S-decorated O vacancy near the interface of amorphous SiO2 on amorphous InGaZnO4, 3.3 Å into the amorphous InGaZnO4 from interface 1 by HISS (remark: one site in one model; shallow levels aren't counted; the passivant doesn't stay bonded at the defect; includes a wider rearrangement of the stack; a more oxidized form may be more stable) -> stable charge state at the VBM of amorphous InGaZnO4 6 e, q(EF = E_CBM), a-InGaZnO4 0.00 e